Simulation summary

When the reaction Al* + 3 F* + 3 Ga(NMe2)3(g) → Al vacancy + Al(NMe2)3(g) + 3 GaF(NMe2)2(g) at a top Al atom (originally bonded to 2 O and 2 F) on amorphous Al2O3 with 7.2 F per nm² (1.11 nm² cell) is calculated with RPBE//r²SCAN+rVV10 (remark: r2SCAN+rVV10 missed its lab check on which materials etch; one patch of a glass that a learned potential made; the surface is metastable, as it has a lower form), the overall reaction energy per atom removed is 2.41 eV.
When the reaction Ni* + 2 Cl* + Hacac(g) → Ni vacancy + NiCl(acac)(g) + HCl(g) at a top Ni atom (originally bonded to 5 Cl) on NiCl2(10-14) slab (1.44 nm² cell) is calculated with rev-vdW-DF2//r²SCAN+rVV10 (remark: r2SCAN+rVV10 missed its lab check on which materials etch), the overall reaction energy per atom removed is 2.61 eV.
We ran ωB97M-V//r²SCAN+rVV10 on the reaction Hf* + 4 Cl* + N2H4(g) → Hf vacancy + HfCl4(N2H4)(g) at a top Hf atom (originally bonded to 4 O and 3 Cl) on Cl-terminated (-111) surface of monoclinic HfO2 with 9.2 Cl atoms per nm² (1.31 nm² cell) (remark: not checked against measurements; includes the strain of a crowded layer; may include a rearrangement of the surface) and found that its overall reaction energy per atom removed is 0.65 eV.
When the etch reaction SnF4(s) + TMEDA(g) → SnF4(TMEDA)(g) (TMEDA = tetramethylethylenediamine) of SnF4 in its bulk form (I4/mmm) is calculated with r²SCAN+rVV10, the overall reaction energy per atom removed is -0.58 eV.
When the etch reaction Rh(s) + 2 Hacac(g) → Rh(acac)2(g) + H2(g) of solid rhodium (Fm-3m) is calculated with RPBE//r²SCAN+rVV10 (remark: only r2SCAN+rVV10 has a lab check's verdict), the overall reaction energy per atom removed is 1.87 eV.
When the reaction Zr* + 4 F* + pyridine(g) → Zr vacancy + ZrF4(py)(g) (py = pyridine) at a top Zr atom (originally bonded to 6 F) on β-ZrF4 (100) surface (1.54 nm² cell) is calculated with HSE06-D3(BJ)//r²SCAN+rVV10 (remark: not checked against measurements), the overall reaction energy per atom removed is 2.03 eV.
We ran r²SCAN+rVV10 on the reaction Ga* + 3 F* + 2 Hhfac(g) → GaF(hfac)2(g) + 2 HF(g) at the added Ga atom (originally bonded to 6 F) on GaF3(01-12) with an extra GaF3 formula unit (2.01 nm² cell) (remark: this method missed its lab check on which materials etch) and found that its overall reaction energy per atom removed is 1.92 eV.
We ran r²SCAN+rVV10 on the reaction Hf* + 4 F* + 2 Sn(acac)2(g) → HfF2(acac)2(g) + 2 SnF(acac)(g) at the added Hf atom (originally bonded to 6 F) on HfF4(100) with an extra HfF4 formula unit (1.52 nm² cell) (remark: this method missed its lab check on which materials etch) and found that its overall reaction energy per atom removed is 1.08 eV.
We ran rev-vdW-DF2//r²SCAN+rVV10 on the reaction Cu* + HCOOH(g) → Cu(HCOO)(g) + 0.5 H2(g) at the added Cu atom (originally bonded to 3 Cu) on Cu(111) surface with an adatom (1.37 nm² cell) (remark: not checked against measurements) and found that its overall reaction energy per atom removed is 1.95 eV.
We ran HSE06-D3(BJ)//r²SCAN+rVV10 on the reaction Y* + 3 F* + 2 HCl(g) → Y vacancy + YFCl2(g) + 2 HF(g) at a top Y atom (originally bonded to 8 F) on YF3(010) (1.66 nm² cell) (remark: r2SCAN+rVV10 missed its lab check on which materials etch) and found that its overall reaction energy per atom removed is 5.90 eV.
When the reaction Al* + 3 F* + 2 HI(g) → Al vacancy + AlFI2(g) + 2 HF(g) at a top Al atom (originally bonded to 4 F and 2 O) on amorphous AlOF (in a rebuilt form of the surface, 1.39 nm² cell) is calculated with rev-vdW-DF2//r²SCAN+rVV10 (remark: r2SCAN+rVV10 missed its lab check on which materials etch; one site of one small amorphous model), the overall reaction energy per atom removed is 5.36 eV.
We ran ωB97M-V//r²SCAN+rVV10 on the reaction Mg* + 2 Cl* + 2 CH4(g) → Mg vacancy + Mg(CH3)2(g) + 2 HCl(g) at a top Mg atom (originally bonded to 5 Cl) on MgCl2(10-14) (1.56 nm² cell) (remark: r2SCAN+rVV10 missed its lab check on which materials etch) and found that its overall reaction energy per atom removed is 7.93 eV.